With HSE06, we obtain for ZrNbSe4 (I-4m2) a density of electronic states g(E) within roughly 0.2 eV on either side of the Fermi level of 0.328 states/eV per atom. Calculations on La₂C (P3̄m1, No. 164) (in the Y₂C lattice) with WC yield a density of electronic states g(E) within roughly 0.2 eV on either side of the Fermi level of 0.636 states/eV per atom and an average v_F of 3.093 10⁵ m/s. With HSEsol, we obtain for NbNiCuIn (F-43m) a density of electronic states g(E) within roughly 0.2 eV on either side of the Fermi level of 0.405 states/eV per atom, an average v_F of 5.241 10⁵ m/s, a Hill shear modulus of 65.06 GPa, an E_VRH of 174.1 GPa, an elastic modulus C11 of 224.9 GPa and an elastic modulus C12 of 156.3 GPa. With HSE06, we obtain for WCo (Pmma, No. 51) ((001) biaxial strain, ε = +0.75%) a density of electronic states g(E) within roughly 0.2 eV on either side of the Fermi level of 0.631 states/eV per atom, an average v_F of 5.059 10⁵ m/s, a strain energy of 2.948 meV per atom and an avg. in-plane stress (+ = tension) of 4.639 GPa. With WC, we obtain for PtNiGa (P6₃/mmc, No. 194) (remark: doubtful: the average over energy may be far from the value at the Fermi level itself, and can even change the other way) a density of electronic states g(E) within roughly 0.2 eV on either side of the Fermi level of 0.403 states/eV per atom. With N12, we obtain for Ir₃ZnGa₂ (P4/mmm, No. 123) a density of electronic states g(E) within roughly 0.2 eV on either side of the Fermi level of 0.187 states/eV per atom. With r2SCAN-L, we obtain for Hf₃Se₂ (I4/mmm, No. 139) a density of electronic states g(E) within roughly 0.2 eV on either side of the Fermi level of 0.307 states/eV per atom. Calculations on HfAuCu4 (F-43m) with PBEsol yield a density of electronic states g(E) within roughly 0.2 eV on either side of the Fermi level of 0.526 states/eV per atom. Calculations on BaRh₂B₂ (I4/mmm, No. 139) with PBEsol yield a density of electronic states g(E) within roughly 0.2 eV on either side of the Fermi level of 0.255 states/eV per atom, a directionally averaged bare plasma frequency of 3.147 eV, a basal-plane Drude plasma energy ħω_p of 3.423 eV, an intraband plasma energy for polarisation parallel to the c axis of 2.503 eV, a (ρλ)_avg over directions of 27.58 10⁻¹⁶ Ω m² and a ρλ figure of merit for basal-plane transport of 23.62 10⁻¹⁶ Ω m². With optB88-vdW, we obtain for Ti₂CdN (Cmcm, No. 63) (in the Zr₂CdN lattice) a density of electronic states g(E) within roughly 0.2 eV on either side of the Fermi level of 0.807 states/eV per atom. With TM, we obtain for dimanganese nitride (P6₃/mmc, No. 194) (at 2 GPa) a density of electronic states g(E) within roughly 0.2 eV on either side of the Fermi level of 0.922 states/eV per atom. With mBEEF, we obtain for HfPdGa (P6̄m2, No. 187) a density of electronic states g(E) within roughly 0.2 eV on either side of the Fermi level of 0.574 states/eV per atom and an average v_F of 4.850 10⁵ m/s. With HSE06, we obtain for ZrPdSi (P6̄2m, No. 189) a density of electronic states g(E) within roughly 0.2 eV on either side of the Fermi level of 0.307 states/eV per atom. Calculations on NbCo4Al (F-43m) with rMS-RPBEl yield a density of electronic states g(E) within roughly 0.2 eV on either side of the Fermi level of 1.159 states/eV per atom. Calculations on WNbMo3 (R3m) with r2SCAN yield a density of electronic states g(E) within roughly 0.2 eV on either side of the Fermi level of 0.424 states/eV per atom, a directionally averaged bare plasma frequency of 7.226 eV, a basal-plane Drude plasma energy ħω_p of 7.078 eV, an intraband plasma energy for polarisation parallel to the c axis of 7.514 eV, a (ρλ)_avg over directions of 8.399 10⁻¹⁶ Ω m² and a ρλ figure of merit for basal-plane transport of 8.812 10⁻¹⁶ Ω m². With HSE06, we obtain for TiAg₂Al₃ (Pm, No. 6) a density of electronic states g(E) within roughly 0.2 eV on either side of the Fermi level of 0.273 states/eV per atom. Calculations on Zr₃TiN₄ (Pmm2, No. 25) with AM05 yield a density of electronic states g(E) within roughly 0.2 eV on either side of the Fermi level of 0.278 states/eV per atom. Calculations on alpha-Sn (Fd-3m) (+2.25% shear strain between [110] and [001]) with WC yield a density of electronic states g(E) within roughly 0.2 eV on either side of the Fermi level of 0.083 states/eV per atom. Calculations on zirconium carbosulfide MAX phase (P6₃/mmc, No. 194) ((101̄0) biaxial strain, ε = +1.5%) with revTPSS yield a density of electronic states g(E) within roughly 0.2 eV on either side of the Fermi level of 0.213 states/eV per atom. With r2SCAN+rVV10, we obtain for SrPt₃Zn₂ (P6/mmm, No. 191) a density of electronic states g(E) within roughly 0.2 eV on either side of the Fermi level of 0.334 states/eV per atom. Calculations on GeSi₃C₆ (Cm, No. 8) (at 5 GPa) with PBEsol yield a density of electronic states g(E) within roughly 0.2 eV on either side of the Fermi level of 0.164 states/eV per atom. With PBEsol, we obtain for RhCu₅ (P4/mmm, No. 123) a density of electronic states g(E) within roughly 0.2 eV on either side of the Fermi level of 0.676 states/eV per atom. Calculations on SrAg₂Ge₂ (I4/mmm, No. 139) with HSE06 yield a density of electronic states g(E) within roughly 0.2 eV on either side of the Fermi level of 0.270 states/eV per atom. Calculations on ScPdNi₄ (F4̄3m, No. 216) (-1.5% [110] uniaxial strain) with PBEsol yield a density of electronic states g(E) within roughly 0.2 eV on either side of the Fermi level of 1.139 states/eV per atom, a strain energy of 2.126 meV per atom and a σ_uniaxial (tensile > 0) of -3.740 GPa.